Calculated properties

With r²SCAN+rVV10 with dielectric-dependent hybrid r²SCAN band edges, we obtain for AlInP$_2$(112) (P$\bar{4}$m2) [zincblende (110)]/SiGe(110) (F$\bar{4}$3m), coincidence cell 2 (remark: not checked against measurements) a conduction offset (film less substrate) of 0.34 eV.